Calculated properties

[r2SCAN+rVV10] RhPd5Se12 [C2/m]: DOS at EF = 0.17 per eV per atom